DFT results

clean, distorted cubic TaN(100) surface, surface Ta atom (bonded to 5 N, and to F of the adsorbate; 0.5 Å below the adsorbate-free surface's top heavy atom; one of 2 alike) beside reacted XeF2 (split into Xe (on Ta) and 2 × F (on Ta)), adsorption density 0.65 nm⁻² by PBEsol ΔSCF on r²SCAN+rVV10 geometries (remark: its lab check passed, but had no case like this; the thin slab distorts; the surface is metastable, as it has a lower form; the slab is probably too thin, so it may be 0.4 eV off; other products may be lower) → Ta 4f7/2 relative binding energy (substrate line set to zero) 0.20 eV